Computed values

At the DFT (PBEsol) level, Ge3Si2C3 in Pm shows a mean density of states in a window of roughly ±0.2 eV centred on E_F of 0.073 states/eV per atom.